r2SCAN + SOC + Boltzmann transport gives D022 Al3Hf (TiAl3 prototype, Pearson symbol tI8) (remark: the same calculation in r2SCAN missed its lab check) an electrical resistivity due to phonon scattering at 373 K, current along a of 12.1 micro-ohm cm, an electrical resistivity due to phonon scattering at 373 K, current along c of 13.2 micro-ohm cm and a phonon-limited electrical resistivity at 373 K, averaged over directions of 12.5 micro-ohm cm.
PBEsol + Boltzmann transport gives hcp calcium metal an electrical resistivity due to phonon scattering at 373 K, current along a of 11.5 micro-ohm cm, an electrical resistivity due to phonon scattering at 373 K, current along c of 9.50 micro-ohm cm and a phonon-limited electrical resistivity at 373 K, averaged over directions of 10.8 micro-ohm cm.
PBEsol + Boltzmann transport predicts that Ti3AlC2 (P63/mmc) (remark: the same calculation in r2SCAN missed its lab check) has an electrical resistivity due to phonon scattering at 373 K, current along a of 15.9 micro-ohm cm, an electrical resistivity due to phonon scattering at 373 K, current along c of 81.5 micro-ohm cm and a phonon-limited electrical resistivity at 373 K, averaged over directions of 21.7 micro-ohm cm.
r2SCAN + Boltzmann transport gives tungsten aluminium boride (WAlB) (Cmcm, no. 63) (remark: this method missed its lab check) an electrical resistivity due to phonon scattering at 373 K, current along a of 15.7 micro-ohm cm, a b-axis phonon-limited resistivity at 373 K of 74.6 micro-ohm cm, an electrical resistivity due to phonon scattering at 373 K, current along c of 26.9 micro-ohm cm and a phonon-limited electrical resistivity at 373 K, averaged over directions of 26.3 micro-ohm cm.
RPBE + Boltzmann transport gives NPV3 (Cmcm, no. 63) (remark: the same calculation in r2SCAN missed its lab check; the phonons aren't converged; the mean free path is too short for Boltzmann transport to be reliable) an electrical resistivity due to phonon scattering at 373 K, current along a of 117 micro-ohm cm, a b-axis phonon-limited resistivity at 373 K of 177 micro-ohm cm, an electrical resistivity due to phonon scattering at 373 K, current along c of 83.5 micro-ohm cm and a phonon-limited electrical resistivity at 373 K, averaged over directions of 115 micro-ohm cm.
PBEsol + Boltzmann transport predicts that copper disulphide (CuS2) (Pnnm, no. 58) (remark: the same calculation in r2SCAN missed its lab check) has an electrical resistivity due to phonon scattering at 373 K, current along a of 19.8 micro-ohm cm, a b-axis phonon-limited resistivity at 373 K of 30.0 micro-ohm cm, an electrical resistivity due to phonon scattering at 373 K, current along c of 27.6 micro-ohm cm and a phonon-limited electrical resistivity at 373 K, averaged over directions of 25.0 micro-ohm cm.
RPBE + Boltzmann transport gives ZrSi2 (Cmcm) (remark: the same calculation in r2SCAN missed its lab check) an electrical resistivity due to phonon scattering at 373 K, current along a of 20.6 micro-ohm cm, a b-axis phonon-limited resistivity at 373 K of 49.9 micro-ohm cm, an electrical resistivity due to phonon scattering at 373 K, current along c of 17.3 micro-ohm cm and a phonon-limited electrical resistivity at 373 K, averaged over directions of 23.7 micro-ohm cm.
r2SCAN + Boltzmann transport predicts that B19 IrW (Pmma, no. 51) (remark: this method missed its lab check) has an electrical resistivity due to phonon scattering at 373 K, current along a of 15.0 micro-ohm cm, a b-axis phonon-limited resistivity at 373 K of 14.9 micro-ohm cm, an electrical resistivity due to phonon scattering at 373 K, current along c of 14.9 micro-ohm cm and a phonon-limited electrical resistivity at 373 K, averaged over directions of 14.9 micro-ohm cm.
r2SCAN + Boltzmann transport gives Ru2Si (Pnma, no. 62) (remark: this method missed its lab check; the mean free path is too short for Boltzmann transport to be reliable) an electrical resistivity due to phonon scattering at 373 K, current along a of 74.7 micro-ohm cm, a b-axis phonon-limited resistivity at 373 K of 33.8 micro-ohm cm, an electrical resistivity due to phonon scattering at 373 K, current along c of 60.6 micro-ohm cm and a phonon-limited electrical resistivity at 373 K, averaged over directions of 50.4 micro-ohm cm.
r2SCAN + SOC + Boltzmann transport predicts that B19 MoRh (remark: the same calculation in r2SCAN missed its lab check; the phonons aren't converged; the lattice has imaginary phonons at 295 K in one or more functionals) has an electrical resistivity due to phonon scattering at 373 K, current along a of 19.4 micro-ohm cm, a b-axis phonon-limited resistivity at 373 K of 15.4 micro-ohm cm, an electrical resistivity due to phonon scattering at 373 K, current along c of 17.1 micro-ohm cm and a phonon-limited electrical resistivity at 373 K, averaged over directions of 17.1 micro-ohm cm.